Computed values

Q: What does DFT (LDA) give for a neutral Zr-on-Ni antisite in ZrNi4Ga (F-43m, no. 216) (24-atom cell)?
A: The DOS within ~0.4 eV of EF is 0.713 states/eV per atom.

Task: estimate the r²SCAN+rVV10 result for a Ni substitutional on Pt (next to 5 Al and 7 Pt) in Pt5Al3 (Pbam, no. 55) (1 in 20).
Answer: DOS within ~0.4 eV of EF 0.287 states/eV per atom

Q: What does WC give for Ti2NbSn (Fm-3m)?
A: The DOS within ~0.4 eV of EF is 0.794 states/eV per atom.

Task: estimate the r²SCAN+rVV10 result for a Bi substitutional on Ni in nickel disilicide (NiSi2) (Fm-3m, no. 225) (1 in 16).
Answer: DOS within ~0.4 eV of EF 0.320 states/eV per atom

Task: estimate the DFT (LDA) result for Y3Sb (P1, no. 1).
Answer: DOS within ~0.4 eV of EF 1.368 states/eV per atom

Q: What does DFT-PBEsol give for dinickel germanide (Ni2Ge) (P6_3/mmc, no. 194)?
A: The DOS within ~0.4 eV of EF is 0.576 states/eV per atom.

Q: What does DFT-HSE06 give for Sc4BBi2 (I4/mmm, no. 139)?
A: The DOS within ~0.4 eV of EF is 0.502 states/eV per atom.

Q: What does SOGGA give for Au2SnBi2 (P-1, no. 2)?
A: The DOS within ~0.4 eV of EF is 0.425 states/eV per atom.

Task: estimate the DFT-HSE06 result for Sc2IrInO8 (Cmmm, no. 65).
Answer: DOS within ~0.4 eV of EF 0.081 states/eV per atom

Q: What does DFT-PBEsol give for U2Co2In (P4/mbm, no. 127)?
A: The DOS within ~0.4 eV of EF is 2.067 states/eV per atom.

Q: What does r²SCAN+SOC give for a neutral Ni-on-Ir antisite (next to 12 Ir) in Ir3Ni (P-6m2, no. 187) (36-atom cell)?
A: The DOS within ~0.4 eV of EF is 1.327 states/eV per atom.

Q: What does HISS give for ScAgCuIn (F-43m, no. 216)?
A: The DOS within ~0.4 eV of EF is 0.256 states/eV per atom.

Task: estimate the SG4 result for Sb3Se2 (C2/m, no. 12).
Answer: DOS within ~0.4 eV of EF 0.434 states/eV per atom

Task: estimate the DFT-r2SCAN result for Cu2GeSeTe2 (Cm, no. 8).
Answer: DOS within ~0.4 eV of EF 0.266 states/eV per atom

Task: estimate the GFN1-xTB (tight binding) result for a neutral Zr-site vacancy in Zr2S (P6_3/mmc, no. 194) (24-atom cell).
Answer: DOS within ~0.4 eV of EF 4.010 states/eV per atom

Q: What does DFT-PBEsol give for Sr2PdAuIn4 (Amm2, no. 38)?
A: The DOS within ~0.4 eV of EF is 0.409 states/eV per atom.

Q: What does MS-B86bl give for LaNiZn (P-62m, no. 189)?
A: The DOS within ~0.4 eV of EF is 0.657 states/eV per atom.

Q: What does DFT-PBEsol give for a neutral Ge-site vacancy (site 11 of 11) in ordered Sn0.3125Ge0.6875 (P1, no. 1) (48-atom cell) (remark: doubtful)?
A: The DOS within ~0.4 eV of EF is 0.185 states/eV per atom.

Task: estimate the rVV10 result for NbPtS3Te (Pm, no. 6).
Answer: DOS within ~0.4 eV of EF 0.440 states/eV per atom, arithmetic mean of the Voigt and Reuss shear moduli 26.47 GPa, polycrystalline Young's modulus (Hill) 67.26 GPa and Voigt-Reuss-Hill Poisson ratio ν_VRH 0.270

Task: estimate the r²SCAN+SOC result for a neutral Ru-on-Zr antisite in Zr2RuGa3 (P6_3/mmc, no. 194) (36-atom cell).
Answer: DOS within ~0.4 eV of EF 0.533 states/eV per atom

Task: estimate the r²SCAN+rVV10 result for a neutral Co-on-Ru antisite (site 2 of 2) in Ru3Rh2CoAl6 (Immm, no. 71) (24-atom cell).
Answer: DOS within ~0.4 eV of EF 0.309 states/eV per atom

Task: estimate the DFT-HSE06 result for a neutral C interstitial defect in Sr2MgIn7 (P-4m2, no. 115) (30-atom cell).
Answer: DOS within ~0.4 eV of EF 0.272 states/eV per atom

Task: estimate the DFT-r2SCAN result for an In substitutional on Al (next to 10 Al and 3 Co) in Co2Al5 (P6_3/mmc, no. 194) (1 in 20).
Answer: DOS within ~0.4 eV of EF 0.267 states/eV per atom

Task: estimate the r²SCAN+SOC result for a neutral Hf-on-Mo antisite in Hf4MoPd3 (P4/mmm) (32-atom cell).
Answer: DOS within ~0.4 eV of EF 0.822 states/eV per atom